{"compound": "GaAl2B2N5", "space_group": "R3m", "system": "Si_B center (site 2 of 2), doped with 25% silicon", "method": "PBEsol", "mean distance from the doped site to its nearest neighbour [Å]": 1.758, "change in volume per atom [%]": 11.51}
{"compound": "WO3", "space_group": "P-421m", "system": "N_O center (next to 1 W), doped with 8.33% nitrogen", "method": "r²SCAN", "mean distance from the doped site to its nearest neighbour [Å]": 1.915, "change in volume per atom [%]": 0.960}
{"compound": "HInO2", "space_group": "Pmn21", "system": "F_O center (4-fold site), 1 in every 16 substituted", "method": "PBE", "remark": "doubtful", "mean distance from the doped site to its nearest neighbour [Å]": 1.714}
{"compound": "NaLiGaH2", "space_group": "I4mm", "system": "Zn_Ga center, 1 in every 5 substituted", "method": "PBE", "remark": "doubtful", "mean distance from the doped site to its nearest neighbour [Å]": 1.856}